formula	symmetry	method	result
hexagonal HfBeN₂	P6₃mc	r2SCAN meta-GGA	calculated density 8.61 g/cm^3; ΔE vs. competing phases 150 meV/atom; cohesive energy 6.39 eV per atom
cubic HgHf	Pm3̄m	r2SCAN meta-GGA	calculated density 15.17 g/cm^3; ΔE vs. competing phases 85 meV/atom; cohesive energy 3.45 eV per atom; DOS at EF 0.12 per eV per atom